Computed values

According to LC-ωPBE-D3(BJ)/SMD//B3LYP-D4, Ti–N bond scission in Ti(OH)3-NH2 (oxidized Ti nitride surface cluster) by aqueous H2O2 with retention of the O–O bond (3 further explicit waters, etchant at 1 mol/L, a path on which the metal first binds the new group) (remark: this method missed its lab check; the change with temperature is unreliable; the metal has fewer neighbors than in many solids, so may react far more easily than its film; the metal may hold too few waters; ωB97M-V's barriers on metals are below measured ones) has a log10 of the Eyring rate per bond in s⁻¹ (80 °C, 1 mol/L of etchant) of 6.2.

At the ωB97M-V/C-PCM//B3LYP-D4 level, the aqueous cleavage of the Ge-O bond of Ge(GeH3)3-OGeH3 (a cluster model of germanium's native oxide) by H3PO4 (3 further explicit waters, etchant at 1 mol/L, associative path) (remark: this method missed its lab check; the change with temperature is unreliable) shows a log10 of the Eyring rate per bond in s⁻¹ (80 °C, 1 mol/L of etchant) of 0.0 and a log10 of the Eyring rate per bond in s⁻¹ (160 °C, 1 mol/L of etchant) of 0.6.

According to LC-ωPBE-D3(BJ)/SMD//B3LYP-D4, Ge-O bond breaking by HF(aq) plus H3O⁺(aq) in GeO modeled as a Ge(OH)-OGeOH cluster (3 further explicit waters, etchant at 1 mol/L, its parts already together, associative path) (remark: this method missed its lab check; the change with temperature is unreliable) has a log10 of the Eyring rate per bond in s⁻¹ (80 °C, 1 mol/L of preassociated etchant) of 8.5.

At the LC-ωPBE-D3(BJ)/SMD//B3LYP-D4 level, Si–O bond cleavage in Si(OH)3-OSiH3 (a cluster model of SiO2) by H3PO4 in aqueous solution (2 further explicit waters, etchant at 1 mol/L, associative path) (remark: this method missed its lab check; the change with temperature is unreliable) shows a log10 of the Eyring rate per bond in s⁻¹ (80 °C, 1 mol/L of etchant) of 2.3 and a log10 of the Eyring rate per bond in s⁻¹ (160 °C, 1 mol/L of etchant) of 2.3.

At the ωB97M-V/C-PCM//B3LYP-D4 level, the aqueous oxidation of the Si-H bond of Si-H at a corner of a ten-atom cage cut from silicon and capped with H, as on a (111) face (a cluster model of silicon) by peracetic acid with HF (3 further explicit waters, etchant at 1 mol/L, its parts already together, one-step oxidation) (remark: this method missed its lab check; the change with temperature is unreliable) shows a log10 of the Eyring rate per bond in s⁻¹ (80 °C, 1 mol/L of preassociated etchant) of -9.7.

According to ωB97M-V/C-PCM//B3LYP-D4, the aqueous cleavage of the Ti-N bond of Ti(OH)3-NHTi(OH)3 (a cluster model of the oxidised surface of a nitride of Ti) by H2PO4⁻ (3 further explicit waters, etchant at 1 mol/L, a path on which the metal first binds the new group) (remark: this method missed its lab check; the change with temperature is unreliable; a lower path may exist; another path, with a much lower barrier, may be taken instead; the metal has fewer neighbors than in many solids, so may react far more easily than its film; the metal may hold too few waters; ωB97M-V's barriers on metals are below measured ones; forms with a further bridge, which can be much lower, were left out) has a log10 of the Eyring rate per bond in s⁻¹ (80 °C, 1 mol/L of etchant) of 7.1 and a log10 of the Eyring rate per bond in s⁻¹ (160 °C, 1 mol/L of etchant) of 8.4.

At the r2SCAN-D4/SMD//B3LYP-D4 level, the aqueous cleavage of the Ge-O bond of Ge(GeH3)(OH)2-OGeH3 (a cluster model of germanium's native oxide) by water (3 further explicit waters, in pure water, associative path) (remark: this method missed its lab check; the change with temperature is unreliable) shows a log10 of the Eyring rate per bond in s⁻¹ (80 °C, in pure water) of 0.2 and a log10 of the Eyring rate per bond in s⁻¹ (160 °C, in pure water) of 0.7.

At the LC-ωPBE-D3(BJ)/SMD//B3LYP-D4 level, the aqueous oxidation of the Si-Si bond of Si(OH)F-Si on an edge of a ten-atom cage cut from silicon and capped with H, as on a (100) face (a cluster model of silicon) by H2O2 with HF (3 further explicit waters, etchant at 1 mol/L, its parts already together, multistep oxidation) (remark: this method missed its lab check; the change with temperature is unreliable) shows a log10 of the Eyring rate per bond in s⁻¹ (80 °C, 1 mol/L of preassociated etchant) of 0.0.